According to r2SCAN+U, rhombohedral RuFeNiMgO<sub>6</sub> (R3, rhombohedral) has an energy gain ΔE of the spin-spiral (SS) state vs. the lowest collinear state of 0.0 meV per magnetic atom, a twist rate of the spin spiral of 0 ° per nm, a deviation from collinearity of the nearest mutually rotated spins in the spin spiral of 0.00 deg and a proportion of the spin-twist energy penalty cancelled by competing interactions of 10 %.